* organosilicate glass (SiCOH) with CH3/Si = 1 (Si22C22O33H66 model), reaction Si-CH3 + HCl → Si-Cl + CH4 of one molecule with one Si-CH3 bond, scission of a representative 1.84 Å bond, with 3 O and 1 C around the attacked silicon and 3 H and 1 Si around the leaving carbon, whose other bonds lie 111°, 111° and 111° from it: r2SCAN on r2SCAN+rVV10 geometries (remark: not checked against measurements; the glass is a bond-switching model) energy of the molecule beside the bond before it reacts (relative to the free gas and the empty glass) -0.28 eV
* amorphous TiO2 with 4.1 OH/nm², TiCl4 adsorbed on a full inhibitor layer of butanethiol (bound by BuSH + OH* → C4H9S* + H2O; 2.7 per nm²), 1.46 nm² surface unit cell, gas-phase pressure of 10 Pa: transition-state theory on rev-vdW-DF2//r2SCAN+rVV10 (remark: not checked against measurements; one patch of a glass that a learned potential made; with estimated vibrations) log10 of the equilibrium fractional coverage by the intact molecule, ignoring reactions (250 °C) -0.4